{"formula": "double perovskite MgLa2GeO6", "case": "substitutional strontium impurity at the lanthanum site (Sr_{La}), 1 of 6 replaced", "xc": "DFT (r2SCAN)", "cell parameter a [Å]": 5.523, "c-axis lattice parameter [Å]": 13.34, "mean dopant–neighbour distance over the 3 closest atoms [Å]": 2.538, "relative change in volume per atom [%]": 0.100}
{"formula": "Pd2InSb", "sg": "P-6m2", "xc": "DFT (LDA)", "DOS within ~0.4 eV of E_F [states/eV per atom]": 0.489}
{"formula": "NbV2", "sg": "P63/mmc", "case": "substitutional hafnium impurity at the vanadium site (Hf_{V}) (6-fold site), 1 of 24 replaced", "xc": "hybrid DFT (HSE06)", "DOS within ~0.4 eV of E_F [states/eV per atom]": 0.772}
{"formula": "Ni3Pt5Si4", "sg": "I-42m", "xc": "PET-OMat-S (machine-learned potential)", "bulk modulus B_0 [GPa]": 185}
{"formula": "CrSeI", "sg": "P21/m", "case": "isolated sheet, number of layers: 2", "xc": "r2SCAN+rVV10", "directional harmonic mean hole mass ⟨1/m_h*⟩⁻¹ [m0]": 1.698, "largest on-site spin moment [Bohr magnetons]": 3.093}
{"formula": "Rb2MoOBr5", "sg": "I4mm", "case": "substitutional vanadium impurity at the molybdenum site, 1 of 4 replaced", "xc": "hybrid DFT (HSE06)", "cell parameter a [Å]": 7.551, "c-axis lattice parameter [Å]": 10.49, "avg. dopant–NN distance [Å]": 1.555, "relative change in volume per atom [%]": -0.733}
{"formula": "Mg14MnGa", "sg": "P-6m2", "case": "neutral Mg vacancy (next to 10 Mg and 2 Mn), 48-atom cell, from the pure elements", "xc": "DFT (r2SCAN)", "formation energy [eV]": 1.04}
{"formula": "La3YSc2O9", "sg": "Cm", "case": "substitutional fluorine impurity at the oxygen site (F_{O}) (site 3 of 9), 1 of 27 replaced", "xc": "SOGGA11", "net spin magnetisation per cell [Bohr magnetons]": 1, "largest on-site spin moment [Bohr magnetons]": 0.092}
{"formula": "MoSSe", "sg": "Pnnm", "case": "sheet, 1 layer", "xc": "HISS+SOC", "calculated minimum direct energy gap [eV]": 2.030, "directional harmonic mean hole mass ⟨1/m_h*⟩⁻¹ [m0]": 0.429}
{"formula": "zinc-blende cadmium(II) sulfide", "sg": "F-43m", "case": "substitutional silicon impurity at the sulfur site (Si_{S}), 1 of 16 replaced", "xc": "DFT-PBEsol", "calculated gap between the highest occupied and lowest unoccupied levels [eV]": 0.000}
{"formula": "Ca3LaAl8", "sg": "R3m", "case": "neutral calcium vacancy defect (v_{Ca}) (next to 12 Al, 1 Ca and 3 La), 48-atom supercell", "xc": "HSE12s", "DOS within ~0.4 eV of E_F [states/eV per atom]": 0.443}
{"formula": "(010)-oriented YIrGe surface", "sg": "Pnma", "case": "film 4.3 angstroms in thickness", "xc": "DFT (r2SCAN)", "surface formation energy [J/m²]": 1.50}
{"formula": "ordered Hf0.5Zr1.5Au", "sg": "P4mm", "xc": "DFT-PBEsol", "formation energy from the elements [eV/atom]": -0.44}
{"formula": "Nb2CrRuN2", "sg": "P4mm", "case": "(110) surface, 6.4 Å film", "xc": "DFT (r2SCAN)", "surface formation energy [J/m²]": 2.09}
{"formula": "(10-10)-oriented Hf2ZrC2N surface", "sg": "P-3m1", "case": "film 5.6 angstroms in thickness", "xc": "DFT (r2SCAN)", "calculated VBM–CBM gap [eV]": 0.00}
{"formula": "K3NaP2O6F2", "sg": "P-3m1", "case": "neutral P interstitial, 42-atom cell", "xc": "DFT (LDA)", "net spin magnetisation per cell [Bohr magnetons]": 1, "largest on-site spin moment [Bohr magnetons]": 0.379}